{"formula": "OH-terminated amorphous SiO₂ (4.1 OH nm⁻²)", "case": "C atom (in CH3Al; bonded to 3 H and Al) of the adsorbed product of the step O-H* + O-AlMe2* → (O)2AlMe* + CH4 (earlier: AlMe3 monomer binds at O-H and loses Me as CH4), 0.69 nm⁻² coverage", "xc": "r2SCAN ΔSCF on r2SCAN+rVV10 geometries", "remark": "not checked against measurements; one small patch, and a learned potential made the glass; the surface is metastable, as it has a lower form; the product may have lower forms", "C 1s core-level shift with respect to C bound to 3 H and Al in gaseous TMA [eV]": 0.68, "initial-state contribution to ΔEB(C 1s), referenced to the C site with one Al and 3 H neighbors in Al(CH3)3(g) [eV]": 1.11, "final-state (screening) part of the C 1s shift (relative to C bonded to 3 H and Al in gaseous AlMe3) [eV]": -0.43}